DFT results

RhV (100) surface (space group Cmmm, orthorhombic), t_film = 17.3 Å | rev-vdW-DF2 (remark: doubtful: it includes the strain energy of another functional's geometry) | surface formation energy: 3.18 J/m^2
AlIn3O8Zn2 (space group R-3m, rhombohedral), neutral Al-on-Zn antisite (Al_Zn), supercell size: 28 atoms | r²SCAN+D3(BJ)-ATM | computed widest DOS gap near the Fermi level E_F: 2.244 eV | computed energy gap between occupied and unoccupied states: 0.000 eV